With HSE06+D3(BJ), we obtain for V_O near the a-Al₂O₃/1L-WSe₂ interface (at a depth of 4.3 Å in amorphous Al₂O₃ from interface 2, 3-fold coordinated by Al) (remark: one site in one model) a total spin moment in charge state 0 of 0.00 Bohr magnetons and a R_min(Al-Al) across the vacancy (charge 0) of 2.62 Å.

Calculations on lanthanum on the silicon site near the SiO₂/Si₃N₄ interface (site with 1 N and 3 O neighbors in amorphous SiO₂, 1.8 Å away from interface 2) with HSE06 (remark: one site in one model) yield a total spin moment in charge state -1 of 0.00 Bohr magnetons, a shortest bond length of the La atom, to O, charge state -1 of 2.214 Å and an IAO partial charge on La (charge state -1) of 1.15 e.

With HSE06, we obtain for As_Ga near the interface of pseudomorphic In₀.₅Ga₀.₅As on InP(001) (2.3 Å deep in In₀.₅Ga₀.₅As, measured from interface 1, 4-fold coordinated by As) (remark: one site in one model) a total spin moment in charge state +1 of 1 Bohr magnetons, an As–As bond length, the shortest bond of the As atom, in charge state +1 of 2.520 Å, an IAO partial charge on As (charge state +1) of 0.26 e and a max. Hirshfeld spin per atom (As, q = +1) of 0.17 Bohr magnetons.

With HSE06, we obtain for N on O's site near the interface of amorphous SiO2 on amorphous InGaZnO4 (0.3 Å into the amorphous SiO2 from interface 1, at a site bonded to 1 In + 1 Si + 1 Zn) (remark: one site in one model) a total spin moment in charge state -1 of 0.00 Bohr magnetons, a shortest bond length of the N atom, to Si, charge state -1 of 1.740 Å and an IAO partial charge on N (charge state -1) of -1.17 e.

With HSE06, we obtain for N_O near the a-HfO₂/a-In₃GaZn₂O₈ interface (interface 1, depth 6.4 Å into a-In₃GaZn₂O₈, CN(Ga) = 1, CN(In) = 2, CN(Zn) = 1) (remark: one site in one model) a total spin moment in charge state -1 of 0.00 Bohr magnetons, a shortest bond length of the N atom, to Ga, charge state -1 of 1.834 Å and an IAO partial charge on N (charge state -1) of -1.11 e.

With RPBE-D3(0) on r²SCAN+rVV10 geometries, we obtain for one B atom on free-standing monolayer h-BN with a four-atom hole (one B and its three neighbours) (translocation transition state) (remark: bonds of the sheet break open; changing places with one of the sheet's atoms may be far easier) a net spin moment of 1 Bohr magnetons.

With r²SCAN+rVV10, we obtain for one Se atom on freestanding graphene with a 21.8° 5-7 tilt boundary (translocation transition state) (remark: bonds of the sheet break open) a net spin moment of 0.00 Bohr magnetons.

Calculations on a Si vacancy with added 2 H near the interface of HfO₂ on Si(001) (3.1 Å into the silicon from its upper (001) interface with HfO₂ (interface 1)) with HSE06 (remark: one site in one model) yield a total spin moment in charge state 0 of 0.00 Bohr magnetons.

Calculations on Al on Si's site with added H near the interface of nitrided SiO2 on 4H-SiC(11-20) (4H-SiC side, 2.1 Å from interface no. 1) with HSE06 (remark: one site in one model; its depth differs with its charge) yield a total spin moment in charge state 0 of 0.00 Bohr magnetons.

Calculations on neighbouring Bi_B + V_N pair in unsupported monolayer h-BN with HSE06 (remark: such sites, shapes and spins missed their lab check) yield a net spin magnetic moment (q = +1) of 0.0 Bohr magnetons, a nearest-neighbor Bi–N distance in charge state +1 of 2.09 Å, a net atomic charge of Bi from Bader analysis, charge state +1 of 1.30 e, a net spin magnetic moment (q = 0) of 1 Bohr magnetons, a nearest-neighbor Bi–N distance in charge state 0 of 2.20 Å and a net atomic charge of Bi from Bader analysis, charge state 0 of 1.01 e.

With HSE06, we obtain for O interstitial near the amorphous ZrO₂/amorphous SiO₂ interface (distance to interface 1 = 0.8 Å, in a-ZrO₂, CN(O) = 2 at q = +2, CN(Zr) = 3 at q = -2) (remark: one site in one model; the defect moves or rebonds away from this site; its depth differs with its charge) a total spin moment in charge state -2 of 0.00 Bohr magnetons, a shortest bond length of the O atom, to Zr, charge state -2 of 1.958 Å and an IAO partial charge on O (charge state -2) of -0.78 e.

With HSE06, we obtain for a Si dangling bond (backed by two Si and one Ge, a centre of the Pb family) with added F near the interface of SiO₂ on Si₀.₇₅Ge₀.₂₅(001) with the in-plane lattice parameter of the Si₀.₇₅Ge₀.₂₅ fixed to that of Si (within Si₀.₇₅Ge₀.₂₅, 0.9 Å from interface no. 1) (remark: one site in one model) a total spin moment in charge state 0 of 0.00 Bohr magnetons, a shortest bond length of the F atom, to Si, charge state 0 of 1.611 Å and an IAO partial charge on F (charge state 0) of -0.54 e.

Calculations on a near-interface V_N–F defect in the SiO₂/GaN(11̄00) stack (within GaN, 0.5 Å from interface no. 1) with HSE06 (remark: one site in one model) yield a total spin moment in charge state 0 of 0.00 Bohr magnetons, a shortest bond length of the F atom, to Si, charge state 0 of 1.673 Å and an IAO partial charge on F (charge state 0) of -0.46 e.

Calculations on O interstitial near the amorphous HfO₂/amorphous Al₂O₃ interface (in amorphous Al₂O₃, 1.9 Å from interface 1, coordinated by 1 Al and 2 Hf in charge state +2 and by 2 Al and 1 Hf in charge state -2) with HSE06 (remark: one site in one model) yield a total spin moment in charge state 0 of 0.00 Bohr magnetons, an O–O bond length, the shortest bond of the O atom, in charge state 0 of 1.418 Å and an IAO partial charge on O (charge state 0) of -0.42 e.

Calculations on free-standing graphene with a four-atom hole (one C and its three neighbours) whose 6 rim atoms each carry one H (periodic sheet of 74 atoms per cell) with HSE06-D3(BJ) on r²SCAN+rVV10 geometries yield a net spin moment of 2 Bohr magnetons.

Calculations on interstitial H near the interface of SiO2 on Si0.5Ge0.5(001) strained to Si (0.6 Å into the amorphous SiO2 from interface 1, bonded to 1 Si at charge +1, bonded to 1 Si at charge -1) with HSE06 (remark: one site in one model; its rebonding leaves an atom further out short of a bond) yield a total spin moment in charge state 0 of 1 Bohr magnetons, a shortest bond length of the H atom, to Si, charge state 0 of 1.479 Å, an IAO partial charge on H (charge state 0) of -0.15 e and a max. Hirshfeld spin per atom (Si, q = 0) of 0.49 Bohr magnetons.

With HSE06, we obtain for C interstitial near the amorphous HfO₂/amorphous InGaZn₄O₇ interface (6.0 Å into the amorphous InGaZn4O7 from interface 2, bonded to 3 O at charge +4) (remark: one site in one model) a total spin moment in charge state +4 of 0.00 Bohr magnetons, a shortest bond length of the C atom, to O, charge state +4 of 1.253 Å and an IAO partial charge on C (charge state +4) of 0.74 e.

Calculations on Al₂O₃/Al₀.₂₅Ga₀.₇₅N(0001) with N_O near the interface (depth 1.1 Å in a-Al₂O₃ from interface 2 with the N face (0001̄) of Al₀.₂₅Ga₀.₇₅N, site with 3 Al neighbours) with HSE06 (remark: one site in one model) yield a total spin moment in charge state 0 of 1 Bohr magnetons, a shortest bond length of the N atom, to Al, charge state 0 of 1.854 Å, an IAO partial charge on N (charge state 0) of -0.74 e and a max. Hirshfeld spin per atom (N, q = 0) of 0.73 Bohr magnetons.

Calculations on C on N's site with added H near the interface of Si3N4 on the polar faces of GaN (6.0 Å inside GaN from interface 2, Si₃N₄/GaN on the (0001̄) N face) with HSE06 (remark: one site in one model) yield a total spin moment in charge state 0 of 0.00 Bohr magnetons.

Calculations on one H atom on free-standing graphene with a Stone-Wales defect (translocation transition state) with rev-vdW-DF2 on r²SCAN+rVV10 geometries (remark: bonds of the sheet break open) yield a net spin moment of 1 Bohr magnetons.

Calculations on one Cl atom on free-standing monolayer 1H-MoS2 with O in place of one S of the upper face (at the transition state for passing through) with HSE06-D3(BJ) on r²SCAN+rVV10 geometries (remark: bonds of the sheet break open; new bonds form within the sheet) yield a net spin moment of 1 Bohr magnetons and a computed band gap at Γ for a periodic sheet of 81 atoms of 0.75 eV.

With HSE06, we obtain for a V_O–NH complex near the o-HfO₂(100)/a-SiO₂ interface (within orthorhombic-phase HfO₂ at a distance of 0.3 Å from interface 1) (remark: one site in one model; the passivant doesn't stay bonded at the defect; its depth differs with its charge) a total spin moment in charge state +3 of 1 Bohr magnetons and a max. Hirshfeld spin per atom (N, q = +3) of 0.56 Bohr magnetons.

Calculations on Ga interstitial near the amorphous Al₂O₃/amorphous InGa₃Zn₂O₈ interface (6.8 Å into the amorphous InGa3Zn2O8 from interface 1, bonded to 4 O at charge +3, bonded to 1 In + 3 O at charge +1) with HSE06 (remark: one site in one model) yield a total spin moment in charge state +1 of 0.00 Bohr magnetons, a shortest bond length of the Ga atom, to O, charge state +1 of 1.867 Å and an IAO partial charge on Ga (charge state +1) of 0.67 e.

Calculations on the Ge interstitial near the interface between HfO₂/SiO₂ and Si₀.₇₅Ge₀.₂₅(001) strained to Si (0.9 Å into the Si0.75Ge0.25 from interface 4, the lower (001) face of Si0.75Ge0.25 against SiO2, bonded to 3 O at charge +2, bonded to 2 Si at charge -1) with HSE06 (remark: one site in one model) yield a total spin moment in charge state -1 of 1 Bohr magnetons, a shortest bond length of the Ge atom, to Si, charge state -1 of 2.270 Å, an IAO partial charge on Ge (charge state -1) of -0.32 e and a max. Hirshfeld spin per atom (Ge, q = -1) of 0.41 Bohr magnetons.

Calculations on an O interstitial near the Al₂O₃/GaN(0001) interface (0.0 Å into the GaN from interface 2, the N face, (000-1), of GaN against Al2O3, bonded to 3 Ga at charge +2, bonded to 3 Al at charge -2) with HSE06 (remark: one site in one model) yield a total spin moment in charge state 0 of 0.00 Bohr magnetons, a shortest bond length of the O atom, to N, charge state 0 of 1.433 Å and an IAO partial charge on O (charge state 0) of -0.58 e.

Calculations on a Si dangling bond (backed by three Si) with B in place of the Si near the interface of Al2O3 on Si(001) (0.9 Å into the Si from interface 1, the upper (001) face of Si against Al2O3) with HSE06 (remark: one site in one model) yield a total spin moment in charge state 0 of 0.00 Bohr magnetons, a shortest bond length of the B atom, to Si, charge state 0 of 2.017 Å and an IAO partial charge on B (charge state 0) of -0.47 e.

With HSE06, we obtain for a Si vacancy with added H near the interface of pseudomorphic Si0.75Ge0.25 on Si(001) (3.4 Å into the Si0.75Ge0.25 from interface 1) (remark: one site in one model) a total spin moment in charge state 0 of 1 Bohr magnetons, a shortest bond length of the H atom, to Si, charge state 0 of 1.491 Å, an IAO partial charge on H (charge state 0) of -0.09 e and a max. Hirshfeld spin per atom (Si, q = 0) of 0.46 Bohr magnetons.

Calculations on V_O + S near the interface of o-Hf₀.₅Zr₀.₅O₂(100) on amorphous SiO₂ (within orthorhombic-phase Hf₀.₅Zr₀.₅O₂ at a distance of 0.3 Å from interface 1) with HSE06 (remark: one site in one model) yield a total spin moment in charge state 0 of 0.00 Bohr magnetons, a shortest bond length of the S atom, to Si, charge state 0 of 2.034 Å and an IAO partial charge on S (charge state 0) of -0.42 e.

With rev-vdW-DF2 on r²SCAN+rVV10 geometries, we obtain for 1H-MoS₂ monolayer (free-standing) with one upper-face S replaced by O, plus one B atom (from-above landing site) (remark: bonds of the sheet break open) a net spin moment of 1 Bohr magnetons.

With HSE06, we obtain for oxygen vacancy near the interface of silicon (111) with SiO₂ (at a depth of 0.6 Å in amorphous SiO₂ from interface 1, 2-fold coordinated by Si) (remark: one site in one model) a total spin moment in charge state 0 of 0.00 Bohr magnetons and a R_min(Si-Si) across the vacancy (charge 0) of 2.57 Å.

Calculations on a Ge monovacancy near the interface between HfO₂ and Ge(001) (Ge side of interface 1 (upper Ge(001) face adjoining HfO₂), depth 4.7 Å, site with 4 Ge neighbors) with HSE06 (remark: one site in one model) yield a total spin moment in charge state +1 of 1 Bohr magnetons, a R_min(Ge-Ge) across the vacancy (charge +1) of 3.44 Å and a max. Hirshfeld spin per atom (Ge, q = +1) of 0.42 Bohr magnetons.

With HSE06, we obtain for Al_Si near the SiO₂/Al₀.₂₅Ga₀.₇₅N polar-face interfaces (interface 2, Al₀.₂₅Ga₀.₇₅N (0001̄) (N face)/amorphous SiO₂, d = 1.3 Å into the SiO₂, site bonded to 1 N + 3 O atoms) (remark: one site in one model) a total spin moment in charge state -1 of 0.00 Bohr magnetons, a shortest bond length of the Al atom, to O, charge state -1 of 1.686 Å and an IAO partial charge on Al (charge state -1) of 1.30 e.